Computed values

[HSE06] 4H-SiC (P63mc), B on Si's site next to B on Si's site, 4H polytype, charge -1, spin 1/2, on the hexagonal site of Si and the hexagonal site of Si, about C1 symmetry, nucleus: C with 1 B at 1.66 Å and 3 Si at 1.89 to 1.92 Å, 3.17 Å from the atom with the most spin: smallest-magnitude principal component of the carbon-13 HFC tensor = 5.72 MHz, principal ¹³C hyperfine coupling constant of intermediate magnitude = 6.32 MHz, largest-magnitude principal value of the ¹³C hyperfine tensor = 15.2 MHz, core contribution to A_iso(¹³C) = -2.88 MHz